DFT results

Compound, Method, Remark, Standard deviation over sites of the effective correlation energy U [eV]
O interstitial in amorphous In-Ga-Zn-O (In:Ga:Zn = 1:3:6), HSE06 (relaxed in HSE06), "a learned potential made the glass; not checked against measurements, and a related check on crystals missed", 0.47
O-site N in amorphous Ga-Zn mixed oxide ([Ga]:[Zn] = 2:1), DFT (r2SCAN), "a learned potential made the glass; not checked against measurements, and a related check on crystals missed; a single hole may be bound too weakly", 0.48